Simulation summary

Calculations on CaYRh4Ge4 in P4/mmm with r2SCAN yield a unscreened plasma energy of free electrons of 4.00 eV, a least unscreened plasma energy over polarisations of 3.54 eV, a lowest plasmon of 14.84 eV, a plasmonic quality −ε1/ε2 at 633 nm of 0.07, a sunlight absorbed by an opaque piece of 45 % and a daylight through a 10 nm film of 33 %. With r2SCAN, we obtain for Ba2Pt2Cu in Immm a unscreened plasma energy of free electrons of 3.58 eV, a least unscreened plasma energy over polarisations of 2.18 eV, a lowest plasmon of 8.50 eV, a sunlight absorbed by an opaque piece of 53 %, a daylight through a 10 nm film of 40 % and a width of hyperbolic range of 0.00 eV. Calculations on FeCo3Al4 in P4/mmm with r2SCAN yield a unscreened plasma energy of free electrons of 3.33 eV, a least unscreened plasma energy over polarisations of 3.24 eV, a lowest plasmon of 20.18 eV, a sunlight absorbed by an opaque piece of 48 %, a daylight through a 10 nm film of 27 % and a width of hyperbolic range of 0.00 eV. Calculations on half-Heusler MgCuSb with r2SCAN yield a unscreened plasma energy of free electrons of 2.20 eV, a lowest plasmon of 14.98 eV, a sunlight absorbed by an opaque piece of 57 %, a daylight through a 10 nm film of 24 % and a mean interband ε2 from 800 to 2500 nm of 1.5. Calculations on SrCoAl₆ in P4/mmm, #123 with r2SCAN yield a unscreened plasma energy of free electrons of 4.86 eV, a least unscreened plasma energy over polarisations of 3.83 eV, a lowest plasmon of 14.35 eV, a sunlight absorbed by an opaque piece of 40 %, a daylight through a 10 nm film of 21 % and a width of hyperbolic range of 0.00 eV. Calculations on Ba₂AgIn₄Ga₃ in P4̄m2, #115 with r2SCAN yield a unscreened plasma energy of free electrons of 3.87 eV, a least unscreened plasma energy over polarisations of 2.74 eV, a lowest plasmon of 10.94 eV, a plasmonic quality −ε1/ε2 at 633 nm of 0.23, a sunlight absorbed by an opaque piece of 39 % and a daylight through a 10 nm film of 20 %. With r2SCAN, we obtain for La₂Cu₄AgGe₃ in P4̄m2, #115 a unscreened plasma energy of free electrons of 4.11 eV, a least unscreened plasma energy over polarisations of 3.20 eV, a lowest plasmon of 13.87 eV, a plasmonic quality −ε1/ε2 at 633 nm of 0.07, a sunlight absorbed by an opaque piece of 44 % and a daylight through a 10 nm film of 30 %. With r2SCAN, we obtain for Ca₅Pt₂Sn₅ in C2/m, #12 a unscreened plasma energy of free electrons of 3.43 eV, a least unscreened plasma energy over polarisations of 3.01 eV, a lowest plasmon of 12.81 eV, a sunlight absorbed by an opaque piece of 46 %, a daylight through a 10 nm film of 34 % and a width of hyperbolic range of 0.00 eV.